| compound | symmetry | system | method | remark | result |
|---|---|---|---|---|---|
| amorphous InGaZnO4 | - | metal with the most spin at interstitial H (charge 0; with a neutral H atom or a hole on O) | HSE06 on r2SCAN geometries | a learned potential made the glass; the isotropic part lacks core polarization; such forms are almost never the stable ones; some sites aren't minima in HSE06; most sites ionize in HSE06 | isotropic ⁶⁷Zn hyperfine coupling (mean over 17 sites where that is Zn) -37.0 MHz; isotropic ⁶⁷Zn hyperfine coupling (lowest of 17 sites where that is Zn) -71.0 MHz; isotropic ⁶⁷Zn hyperfine coupling (highest of 17 sites where that is Zn) 13.0 MHz; scatter (1σ) of the isotropic ⁶⁷Zn hyperfine coupling (over 17 sites where that is Zn) 25 MHz |
| W(110) (clean surface) | - | reaction WOCl4 → WOCl3* + Cl* at a full inhibitor layer of butanethiol (bound by BuSH → C4H9* + S* + ½ H2; 2.7 per nm²), less one molecule per cell,, 1.48 nm² supercell, gas pressure 10 Pa | transition-state theory on rev-vdW-DF2//r2SCAN+rVV10 | not checked against measurements; an unconfirmed saddle; with estimated vibrations | log10 of the forward rate constant from the adsorbed state (s⁻¹) at 400 °C 12.4 |
| isolated HfO$_{2}$(110) slab of 5 cation layers cleaved from the bulk polar orthorhombic Pmn21 phase | - | ε$_{∥}$ = +1.5% (biaxial), both faces clean, (hkl) in the 3.4 × 5.1 × 3.8 Å setting | r2SCAN+rVV10 | not checked against measurements | mean cation–O bond length for 2-coordinate O at the surface 2.01 angstrom; Bader partial charge averaged over surface oxygen atoms bridging 2 cations -1.28 e; mean cation–O bond length for 3-coordinate O at the surface 2.15 angstrom; Bader partial charge averaged over surface oxygen atoms bridging 3 cations -1.34 e; mean cation–O bond length for 4-coordinate O at the surface 2.20 angstrom; Bader partial charge averaged over surface oxygen atoms bridging 4 cations -1.33 e |
| reaction Ru(C6H6)(chd)* → Ru(cyclo[CCHCHCHCHCH])(chd)* + H* on Ru(0001) precovered with 3.8 NH per nm² | - | 1.59 nm² cell, chd: 1,3-cyclohexadiene | r2SCAN+rVV10//rev-vdW-DF2 | the same calculation in rev-vdW-DF2 missed its lab check on clean surfaces' barriers; any barrier to entering the layer is left out | apparent activation barrier, referenced to the gas-phase reactant -0.64 eV |
| 4H-carborundum | No. 186 | H–O complex ($\mathrm{H_{i}}$–$\mathrm{O_{i}}$), 4H polytype, charge 0, spin 1/2, about C1 symmetry, nucleus: Si with 4 C at 1.87 to 1.90 Å, 2.75 Å from the atom with the most spin | r2SCAN on HSE06 geometries | this charge is never the stable one | integrated spin magnetization in the atom's Voronoi volume 0.061 electrons |
| the reaction CH3C(CH2)OH* → CH3C(CH)OH* + H* on Ir(111) | - | - | harmonic transition-state theory on RPBE//rev-vdW-DF2 | - | decadic logarithm of the forward rate coefficient in s⁻¹ at 200 °C 8.3; decadic logarithm of the forward rate coefficient in s⁻¹ at 300 °C 9.2; decadic logarithm of the forward rate coefficient in s⁻¹ at 400 °C 9.9; log10(k$_{rev}$/s⁻¹) at 300 °C, per site at unit coverages 7.6; log10 of the fraction of gas-phase collisions with the surface that lead to reaction at 300 °C -7.2 |
| gas-phase reaction Hf(iPr)Cl3 → HfCl3 + iPr | - | - | PBE0-D3(BJ) | - | Hf-C bond distance to the departing ligand in the reactant complex 2.167 angstrom; Wiberg-Mayer bond order to the leaving group (total) 0.88; relaxed force constant of the cleaved bond, before cleavage 209 N/m; Bader fragment charge of the leaving ligand before dissociation -0.45 e; D$_{e}$ to unrelaxed fragments 333 kJ/mol |
| amorphous Si3N4 with 4.3 NH2 and 4.3 NH per nm² | - | etch step (*N)3Si(OH) + H2O(g) → (*N)2Si(OH)2 + *NH (H2O breaking the Si-N back bond, with a neighbouring group of the surface as the proton's relay), at the Si that starts bonded to O at 1.65, N at 1.74, N at 1.75 and N at 1.77 Å, whose 1.75 Å bond breaks, 1.16 nm² cell | RPBE//r2SCAN+rVV10 | not checked against measurements; one patch of a glass that a learned potential made; one site of one small amorphous model; the surface is metastable, as it has a lower form | energy of adsorption before reaction (negative = favourable) -0.16 eV; reaction energy ΔE at the best site identified (product minus isolated reactants) -0.08 eV |
| P on S's site in free-standing monolayer 1T-SnS2 | - | - | r2SCAN+rVV10 | such values missed their lab check | trap level E$_{t}$ − E$_{v}$ (+/2+) -0.33 eV; trap depth E$_{c}$ − E$_{t}$ (+/2+) 2.29 eV; Fermi-level position of the +2/+1 charge-state transition, with the vacuum level as zero -7.45 eV; trap level E$_{t}$ − E$_{v}$ (−/+) 0.91 eV; trap depth E$_{c}$ − E$_{t}$ (−/+) 1.04 eV; Fermi-level position of the +1/-1 charge-state transition, with the vacuum level as zero -6.20 eV |
| O-transfer step from adsorbed OBO to the Mo(321) surface, OBO* → BO* + O* | - | - | rev-vdW-DF2 | - | d(B–O) at the transition state for the bond being cleaved 2.13 angstrom; magnitude of the TS imaginary frequency with the slab atoms held fixed 274 1/cm; net atomic Bader charges summed over the adsorbate in the transition state -1.73 e; ZPE(TS) − ZPE(reactant state) -0.05 eV |
| 2×1-reconstructed (100) face of germanium with one hydrogen atom chemisorbed on every dimer atom | - | band of the rock of CH3 bonded to N (mixed with the rock of CH3 bonded to C; the lower in wavenumber of 2 such; 4 modes per cell) at the reacting site after the step Ge-H* + Hf(NEtMe)4 → Ge-Hf(NEtMe)3* + HNEtMe, 1.3 nm² supercell | r2SCAN+rVV10 | the product may have lower forms | share of the assigned vibration in the band 61 % |
| bare TiN(100) | - | S atom (bonded to H and C, and to Ti of the surface) of intact adsorbed EtSH, coverage 0.86 per nm² | r2SCAN on r2SCAN+rVV10 geometries | - | ground-state QTAIM charge of S -0.06 e; S Bader charge (core-hole state, incl. hole charge) -0.20 e; increase in the adsorbate's Bader electron population with the core hole (an overestimate of the charge transfer) 0.86 |